{"compound": "the transition state of the gas-phase silylation RhCl(CO)2 + SiH2Cl2 → Rh(SiHCl2)(CO)2 + HCl", "system": "singlet path, step 1 of 2", "method": "ωB97X-D3(BJ)", "Rh–Cl distance (bond broken in the reaction) [Å]": 2.30, "Mayer bond order (MBO) of the Rh–Cl bond cleaved during the reaction": 0.78, "H–Si distance (bond broken in the reaction) [Å]": 1.53, "Mayer bond order (MBO) of the H–Si bond cleaved during the reaction": 0.65, "separation of the rhodium and silicon atoms between which the reaction forms a bond [Å]": 2.78, "MBO(Rh–Si) for the bond formed during the reaction": 0.28}
{"compound": "Ru(C2H5)Cl3(a) → RuCl3(a) + C2H5(a) on the ruthenium (0001) surface", "method": "optB88-vdW//rev-vdW-DF2", "remark": "this method puts whole depositions too far uphill", "ΔE of reaction with adsorbates at infinite separation [eV]": 0.29}
{"compound": "gas-phase dissociative ionization e⁻ + SiCpH3 → SiCpH2 + H⁺ + 2 e⁻", "method": "ωB97M-V//ωB97X-D3(BJ)", "remark": "not checked against measurements", "thermochemical threshold at 0 K [eV]": 17.38}
{"compound": "amorphous InGaZnO4 (a-InGaZnO4)", "system": "Zn atom (bonded to 5 O; to 4 O without the defect; 3.25 Å from the defect) at an O vacancy holding one H (charge -1; as H on metal; the missing O was bonded to 1 In and 2 Ga; nearest metals Ga at 1.5 Å, Zn at 1.6 Å, Zn at 2.3 Å, Ga at 2.5 Å and Ga at 3.0 Å)", "method": "LAK on r²SCAN geometries", "remark": "such values missed their lab check; a learned potential made the glass; metals trap two of the electrons, and in HSE06 such forms are almost never as stable as charge +1", "C_Q (e²qQ/h) of ⁶⁷Zn [MHz]": 15.9}
{"compound": "hydrogen interstitial defect in a-In-Zn-O, In/Zn = 1/2", "system": "156-atom sample no. 6, Fermi level at the conduction band minimum, against ½H2", "method": "DFT-HSE06", "remark": "a learned potential made the glass; not checked against measurements; the trap may ionise in a larger cell; includes a lasting rearrangement of the glass", "ΔE_f of OH adjacent to two trapped electrons at its lowest-energy site (q = -1) [eV]": 0.74}
{"compound": "F segregated at the Σ9 (114)[1-10] symmetric tilt grain boundary in fcc Rh", "system": "substituting for Rh on the boundary plane, one solute atom per 1.23 nm²", "method": "DFT-r2SCAN", "remark": "this method missed its lab check", "E_seg relative to a substitutional site in bulk Rh (negative if bound) [eV]": -0.70}
{"compound": "Mn adatom on Cu(100)", "method": "transition-state theory on RPBE with r²SCAN+rVV10's prefactor", "remark": "the same calculation in r2SCAN+rVV10 missed its lab check on barriers; the prefactor is assumed, and may be tenfold off", "surface exchange rate per path for the adatom at 25 °C [s⁻¹]": 1.1, "surface exchange rate per path for the adatom at 100 °C [s⁻¹]": 360, "surface exchange rate per path for the adatom at 250 °C [s⁻¹]": 260000, "surface exchange rate per path for the adatom at 400 °C [s⁻¹]": 9.9e+06}
{"compound": "Co(CO)3(NO) adsorbate on the clean (0001) surface of cobalt", "system": "coverage 1.19 per nm², intact", "method": "r²SCAN+rVV10", "remark": "this method missed its lab check", "electronic adsorption energy ΔE_ads, exothermic negative [eV]": -2.69}
{"compound": "polar orthorhombic (Pca21) HfO2 with Si on 6.25% of the cation sites, with the dopants filling adjacent cation planes in turn, normal to the polar phase's b axis", "system": "stress-free, Hf30Si2O64 cell, uniform polarization reversal through the tetragonal structure", "method": "r²SCAN+rVV10", "mean anion displacement relative to the cations [Å]": 0.450, "mean effective charge of an anion over its switching displacement [e]": -1.92}
{"compound": "cubic columbium (Nb)", "space_group": "Im-3m", "system": "H at a vacancy trap site, vacancies in equilibrium, under 1 bar of H2, if no compound forms", "method": "PBEsol on rescaled r²SCAN geometries", "remark": "not checked against measurements", "log10 of the equilibrium concentration of dissolved H in atoms per host atom at 100 °C": -29.3, "log10 of the equilibrium concentration of dissolved H in atoms per host atom at 400 °C": -17.3, "log10 of the equilibrium concentration of dissolved H in atoms per host atom at 800 °C": -11.7}
{"compound": "bare (110)-oriented molybdenum surface", "system": "C atom (bonded to H, N and C, and to Mo of the surface; one of 2 alike) of intact adsorbed 1,3-dimethylimidazol-2-ylidene, coverage 0.89 per nm²", "method": "r²SCAN on r²SCAN+rVV10 geometries", "C Bader charge (ground state) [e]": 0.06, "atoms-in-molecules (AIM) charge on C with the core vacancy present and its charge counted [e]": -0.88, "Bader electron gain ΔN of the adsorbate in response to core ionization (overestimates the transferred charge)": 0.83}
{"compound": "alpha-aluminum(III) oxide", "space_group": "R-3c", "system": "chlorine dopant on an oxygen site neighboring a missing aluminum atom (Cl_{O}–v_{Al}), charge +1, spin 1/2, about C1 symmetry, nucleus: O with 3 Al at 1.78 to 1.87 Å, 4.3 Å from the atom with the most spin", "method": "DFT-HSE06", "remark": "the ground state is unsure", "p-orbital spin population in the atom's PAW sphere [electrons]": 0.022}
{"compound": "amorphous In-Ga-Zn-O (In:Ga:Zn = 5:1:3)", "system": "O atom (bonded to 1 In, 1 Ga and 2 Zn; 2.69 Å from the defect) at interstitial H (charge -1; as a hydroxyl; nearest metals Zn at 2.4 Å, In at 2.6 Å, In at 2.7 Å, In at 2.7 Å and In at 2.8 Å)", "method": "DFT-r2SCAN", "remark": "such values missed their lab check; a learned potential made the glass; it may ionize in a larger cell; metals trap two of the electrons, and in HSE06 such forms are almost never as stable as charge +1", "¹⁷O NMR quadrupolar coupling parameter C_Q [MHz]": 2.13, "EFG asymmetry parameter η": 0.35}
{"compound": "orthorhombic disilicon dinitride oxide (Si2N2O)", "space_group": "Cmc21", "system": "fluorine dopant on an oxygen site neighboring a nitrogen-on-oxygen antisite (F_{O}–N_{O}), charge 0, Cs symmetry, local vibrational mode: the 2nd highest of 2, in a phonon gap", "method": "HSE06 at r²SCAN's lattice", "remark": "its lab check passed, but had no case like this; may lie within the host's longitudinal optical band", "harmonic vibrational wavenumber [cm^-1]": 804}
{"compound": "OH-terminated α-cristobalite SiO2(101) with 4.9 single Si-OH groups per nm²", "system": "band of the Si-O stretch of OH bonded to Si (mixed with the bend of OH bonded to Si; motion of the slab's own bonds; 4 modes per cell) at the reacting site before the step O-H* + Hf(NEtMe)4 → O-Hf(NEtMe)3* + HNEtMe, 1.6 nm² cell", "method": "rev-vdW-DF2", "remark": "not checked against measurements", "IR band intensity per simulation cell (electric field along the surface normal) [km/mol]": 320}
{"compound": "monoclinic hafnium(IV) oxide", "system": "nitrogen at an interstitial site (N_{i}), charge +1, C1 symmetry", "method": "PBEsol at r²SCAN's lattice", "length of the shortest N–O bond at the defect center [Å]": 1.451}
{"compound": "the reaction Al(CH3O)Cl2* → AlCl2* + CH3O* on Al-terminated Al3Ta(110)", "method": "r²SCAN+rVV10//rev-vdW-DF2", "remark": "this method puts whole depositions too far uphill", "ΔE of reaction with adsorbates at infinite separation [eV]": 0.89}
{"compound": "bare W(110)", "system": "reaction Mo(CO)6 → Mo(CO)6* (between the inhibitors) at a full inhibitor layer of isopropanol (bound by iPrOH → C3H7O* + ½ H2; 4.0 per nm²), less one molecule per cell,, 1.48 nm² cell", "method": "rev-vdW-DF2//r²SCAN+rVV10", "remark": "not checked against measurements; the inhibitors move aside, over an unknown barrier; the top may be a constrained point on the way into the layer", "apparent activation energy relative to the separated reactants [eV]": 0.62, "E_a from the adsorbed state [eV]": 0.87}
{"compound": "β-Si3N4(0001) with 6.0 NH2 and 6.0 NH per nm²", "system": "Hf atom (in C6H16HfN2; bonded to 2 N, and to 3 N of the surface) of the adsorbed product of the step N-H* + N-Hf(NEtMe)3* → (N)2Hf(NEtMe)2* + HNEtMe (earlier: Hf(NEtMe)4 binds at N-H and loses NEtMe as HNEtMe), coverage 0.67 per nm²", "method": "r²SCAN+rVV10", "remark": "the product may have lower forms", "smallest bond length d(Hf–N) [Å]": 2.05, "maximum Hf–N bond length [Å]": 2.06, "shortest Hf(adsorbate)–N(surface) bond length [Å]": 2.10, "d_max(Hf–N_surf) [Å]": 2.49, "vertical distance above the highest heavy atom of the adsorbate-free surface [Å]": 1.1}
{"compound": "amorphous SiO2 with one added Pb atom", "system": "charge 0, mean over cells' lowest sites", "method": "DFT-r2SCAN", "remark": "not checked against measurements; a learned potential made the glass", "formation energy in the Pb-rich limit (bulk Pb reference) [eV]": 2.42, "insertion energy relative to an isolated Pb atom [eV]": -0.39}
{"compound": "conversion of Ga(OH)2(NHGa(OH)2(H2O))(H2O) into Ga(OH)2(NH2)(H2O) and Ga(OH)3(H2O) by reaction with H2O in water", "system": "undissociated molecules at 1 mol/L in pure water, no explicit solvent", "method": "r²SCAN-D4/SMD//B3LYP-D4", "remark": "checked against only a few measurements", "Δ_rG(25 °C) [kJ/mol]": -8.3}
{"compound": "gaseous HfF4(NCMe)", "system": "NCMe: acetonitrile", "method": "PBE0-D3(BJ)", "dipole moment μ [D]": 8.92, "energy of the highest-lying occupied molecular orbital [eV]": -10.72, "computed HOMO-LUMO energy gap [eV]": 9.78, "ZPE [kJ/mol]": 144.1, "S°_298 [J/(mol K)]": 441, "harmonic IR peak position of the most intense band [cm^-1]": 627}
{"compound": "O-vacancy defect in a-In-Ga-Zn-O of metal composition In:Ga:Zn = 3:1:1 (atomic)", "system": "168-atom sample no. 5", "method": "DD-PBE0 + transition-state theory with r²SCAN prefactors", "remark": "a learned potential made the glass; not checked against measurements; corrected for the glass's own relaxation", "lg(D / cm² s⁻¹) at 100 °C for q = +2": -14.0, "lg(D / cm² s⁻¹) at 200 °C for q = +2": -11.5, "lg(D / cm² s⁻¹) at 300 °C for q = +2": -10.0, "lg(D / cm² s⁻¹) at 400 °C for q = +2": -8.9}
{"compound": "gas-phase reaction Zr(SiH3)(NMe2)3 → Zr(NMe2)3 + SiH3", "method": "ωB97M-V//PBE0-D3(BJ)", "remark": "not checked against measurements", "bond dissociation energy at 298 K (as an enthalpy) [kJ/mol]": 285.4, "Δ_rG (298 K, 1 bar) [kJ/mol]": 237, "Δ_rG (500 K, 1 bar) [kJ/mol]": 203, "Δ_rG (700 K, 1 bar) [kJ/mol]": 170}